DFT results

[r2SCAN meta-GGA] Ti (P63/mmc, #194), free-standing [0001] nanowire (d = 0.79 nm), 13 atoms per unit cell (remark: partly reconstructed from the ideal cut; magnetic here, unlike the bulk, perhaps spuriously): mean bond-length relaxation (d_relaxed − d_ideal)/d_ideal from the ideal cut = -0.9 %, largest center-to-center distance between atoms across the nanowire = 6.4 Å
[GGA-PBEsol] Ni (Fm-3m), free-standing 0.56 nm diameter [111] nanowire, 14 atoms per repeat: mean bond-length relaxation (d_relaxed − d_ideal)/d_ideal from the ideal cut = -2.9 %, largest center-to-center distance between atoms across the nanowire = 4.8 Å
[r2SCAN meta-GGA] TaP (I41md, #109), free-standing [110] nanowire (d = 1.57 nm), 58-atom Ta29P29 repeat unit (remark: partly reconstructed from the ideal cut; magnetic here, unlike the bulk, perhaps spuriously): mean bond-length relaxation (d_relaxed − d_ideal)/d_ideal from the ideal cut = -0.3 %, largest center-to-center distance between atoms across the nanowire = 15.0 Å
[r2SCAN meta-GGA] Ta2Si (I4/mcm, #140), free-standing [001] nanowire (d = 0.85 nm), 18-atom Ta12Si6 repeat unit (remark: magnetic here, unlike the bulk, perhaps spuriously): mean bond-length relaxation (d_relaxed − d_ideal)/d_ideal from the ideal cut = -1.2 %, largest center-to-center distance between atoms across the nanowire = 7.3 Å